ZrO2:(Y,Mo) in the polar Pca2₁ phase, on 6.25% and 3.12% of cation sites respectively, stress-free, one quasi-random Zr29Y2MoO64 cell, lowest unconstrained path found for polarization reversal in 32 formula units by HSE06 on r2SCAN+rVV10 geometries => calculated bandgap energy (at the transition state) 3.66 eV
CH3CH(CH3)CH3(a) → CH3CH(CH2)CH3(a) + H(a) on the Al-terminated (10-11) face of Ni2Al3 by harmonic transition-state theory on rev-vdW-DF2 (remark: this method missed its lab check on barriers) => lg(k_fwd/s⁻¹) at 200 °C 1.0, lg(k_fwd/s⁻¹) at 300 °C 2.9, lg(k_fwd/s⁻¹) at 400 °C 4.3, log10 of the reverse reaction rate per site in s⁻¹ at unit coverages and 300 °C -0.7, reactive sticking coefficient at 300 °C (log10) -9.0
the reaction TiI4* + Si* → TiI3* + SiI* on Si/Ti-terminated C54-TiSi2(131) (axes a < b < c) by rev-vdW-DF2 (remark: this method missed its lab check; a lower path, on which other bonds change too, may exist) => activation energy Ea (reference: reactants adsorbed separately) 1.49 eV
BAs in F-43m, under a constant hydrostatic pressure of 8 GPa, in tension along [111], other stresses relaxed, stress and strain counted from the hydrostatic state by DFT-PBEsol => tensile Cauchy stress σ at a strain of 1% 3.70 GPa, tensile Cauchy stress σ at a strain of 2.5% 8.96 GPa, tensile Cauchy stress σ at a strain of 5% 17.0 GPa, tensile Cauchy stress σ at a strain of 7.5% 24.0 GPa, tensile Cauchy stress σ at a strain of 10% 29.9 GPa, tensile Cauchy stress σ at a strain of 12.5% 34.4 GPa